## an isolated pair of neutral Tc and Pt atoms, lowest electronic state found, classical scattering by the repulsive part of the potential, by centre-of-mass energy
scalar-relativistic PBE0 results
remark: not checked against measurements
σMT(E = 100 eV): 4.93 Å²
σMT(E = 300 eV): 3.35 Å²
σMT(E = 1000 eV): 2.00 Å²
σMT(E = 3000 eV): 1.13 Å²

## 4-formula-unit SrTiO3 perovskite supercell with 1 Zr substituted for Ti, film orientation: (001), biaxial strain: -1%, SG: P1
DD-PBE0 on r2SCAN+rVV10 geometries results
remark: not checked against measurements; for one orientation of the dopants
theoretical energy gap: 3.67 eV

## an isolated pair of neutral Br and Lu atoms, lowest electronic state found, classical scattering by the repulsive part of the potential, by centre-of-mass energy
scalar-relativistic ωB97M-V results
remark: not checked against measurements
σMT(E = 100 eV): 4.95 Å²
σMT(E = 300 eV): 3.10 Å²
σMT(E = 1000 eV): 1.73 Å²
σMT(E = 3000 eV): 0.964 Å²

## Ca/W co-substituted Pca2₁ Hf0.5Zr0.5O2 (Ca on 6.25% of cation sites, W on 6.25% of cation sites), zero external stress, one Hf14Zr14Ca2W2O64 SQS supercell, one domain, index 1 for the long axis and 3 for the polar axis, pointing along P relative to fluorite
DFT-HSE06 results
remark: not checked against measurements
elastic stiffness coefficient c44 (Voigt notation): 86 GPa
elastic stiffness coefficient c55 (Voigt notation): 74 GPa
elastic stiffness coefficient c66 (Voigt notation): 113 GPa

## HfSiO4 in I41/amd, vacancy of O next to a vacancy of Si, charge -1, spin 1/2, about C1 symmetry, nucleus: Hf with 8 O at 1.99 to 2.41 Å, 2.13 Å from the atom with the most spin
DFT-HSE06 results
remark: this charge is never the stable one; the isotropic part lacks core polarization
A_iso(¹⁷⁷Hf): 0.20 MHz
axial part (A∥ − A_iso)/2 of the ¹⁷⁷Hf hyperfine tensor: 1.51 MHz

## hydroxylated monoclinic HfO2(001) surface (7.6 bridging OH/nm²), Hf atom (in C6H17HfN2O; bonded to 2 N and O, and to 3 O of the surface) of the adsorbed product of the step O-Hf(NEtMe)3* + H2O → O-Hf(NEtMe)2(OH)* + HNEtMe (earlier: Hf(NEtMe)4 binds at O-H and loses NEtMe as HNEtMe), surface coverage 0.95 nm⁻²
HSE06 ΔSCF on r2SCAN+rVV10 geometries results
remark: its lab check passed, but had no case like this; the product may have lower forms; less sure for a transition metal in a compound
Hf 4f7/2 binding energy shift relative to the substrate peak: -0.56 eV

## silicon (Si), Bi_Si–F_i complex, charge 0, C3v symmetry, local vibrational mode: the only one, mainly a stretch of Si-F
RPBE at r2SCAN's lattice results
vibrational wavenumber in the harmonic approximation using a cell with 64 sites and a single k point: 528 cm^-1

## the reaction MoCp(CO)(NO)* → MoCp(CO)* + NO* on Mo(321)
r2SCAN+rVV10//rev-vdW-DF2 results
remark: this method puts whole depositions too far uphill
reaction energy E_rxn, non-interacting separate adsorbates: -0.33 eV